Simulation summary

Sr3NiFe2O6 [P4/mmm] by PBE => formation energy -1.88 eV/atom
Li2TaNbSe6 (lithium tantalum niobium selenide) [No. 83] by PBEsol => formation energy -0.68 eV/atom